DFT results

crystal & space group & case & functional & remark & result & lab value \\
\hline
AuCaGaIn & C2/m, monoclinic & (100) surface plane, thickness t = 15.6 Å & HISS & - & theoretical electronic band gap 0.00 eV & - \\
INZr & P4/nmm, tetragonal & - & rev-vdW-DF2 & - & a-axis lattice constant 3.792 Å; c 9.168 Å; theoretical density 5.848 g/cc; mean nearest-neighbour (NN) spacing 2.533 Å; average nearest-neighbor distance around Zr (CN = 4) 2.132 Å & INZr (FeOCl type, Pmmn): density = 5.31 g/cm³ (X-ray density, X-ray powder diffraction) \\
Al7P3As4 & R3m & neutral Al-on-As antisite (site 2 of 4), 56-atom cell, from the pure elements & HSE & doubtful: it includes the strain energy of another functional's geometry & E$_{f}$ 4.07 eV & - \\
EuHg$_{3}$ & - & (0001)-oriented film, t ≈ 8 Å, outermost Eu atoms replaced with Y & HSE & - & theoretical electronic band gap 0.00 eV & - \\
Sn3O4 & Pbam & - & GGA-PBEsol & - & electron effective mass m* 0.36 m_e & - \\
GaAl2P3 & P31m & (10-10) surface, 5.8 Å film & GGA-PBEsol & - & theoretical electronic band gap 1.15 eV & - \\
AlBa$_{3}$Fe$_{2}$O$_{9}$ & P$\bar{3}$m1, trigonal & $\mathrm{Sr_{Ba}}$ defect (site 2 of 2), 1 out of 9 & r²SCAN & - & a-axis lattice constant 5.550 Å; c 6.815 Å; ⟨d⟩ from the doped site to its 12 NNs 2.725 Å; lattice volume change on a per-atom basis 1.126 % & - \\
BrCl$_{5}$KNa$_{2}$Y & P1, triclinic & - & PET-MAD-S 1.6 (machine-learned potential) & - & mean atomic volume 29.1 Å^3/atom & - \\
Cl$_{2}$Mg$_{2}$Te & R$\bar{3}$m, rhombohedral & $\mathrm{Bi_{Te}}$ defect, 1 out of 7 & r2SCAN+D3(BJ) & doubtful: the moment doesn't fit the electron count, so bands are partly filled on this k-mesh & M$_{tot}$ per cell 0.557 Bohr magnetons; highest spin moment of any atom 0.143 Bohr magnetons & - \\
BaBiO$_{3}$ & R3, rhombohedral & $\mathrm{V_{Ba}}^{0}$ defect (site 2 of 2), 30-site supercell & HSE12s & doubtful: the moment doesn't fit the electron count, so bands are partly filled on this k-mesh & theoretical largest spacing between adjacent energy levels near the Fermi level 0.943 eV; theoretical electronic gap between occupied and empty levels 0.000 eV; M$_{tot}$ per cell 1 Bohr magnetons; highest spin moment of any atom 0.124 Bohr magnetons & - \\
MoO$_{6}$Sc$_{2}$ & P4$_{2}$/mnm, tetragonal & - & SCAN+rVV10 & - & hole effective mass (harmonic mean over directions) 2.238 m_e & - \\
NbO$_{8}$Ti$_{3}$ & Pmm2, orthorhombic & $\mathrm{Nb_{Ti}}^{0}$ defect (site 3 of 3), 24-atom supercell, elemental reference states & r2SCAN+SOC & - & E$_{f}$ 2.31 eV & - \\
BiP$_{3}$Rh$_{4}$S$_{4}$ & R3, rhombohedral & - & PBE0 & - & theoretical electronic band gap 2.32 eV & - \\
Hf$_{2}$MoSi$_{2}$Ta & Pmc2$_{1}$, orthorhombic & $\mathrm{V_{Ta}}^{0}$ defect, 24-atom supercell, elemental reference states & r²SCAN & - & E$_{f}$ 3.45 eV & - \\
ClNU & P4/nmm, tetragonal & - & MVS & - & highest spin moment of any atom 1.960 Bohr magnetons & - \\
KN2O2SF5 & P21/m & P substituting for S, 1 in 4 & GW (G₀W₀@HSE06) & - & theoretical electronic gap between occupied and empty levels 4.547 eV & - \\